First-principles data

r2SCAN+rVV10 run on wurtzite ZnO containing 16.7 at.% magnesium relative to total cations, (0001) film at -1% biaxial strain, one quasi-random Zn40Mg8O48 cell finished: V per cation = 23.20 Å^3, c/a axial ratio = 1.636, ū (cell-averaged internal parameter) = 0.3758, average in-plane normal stress, (σ1 + σ2)/2, tension positive = -2.2 GPa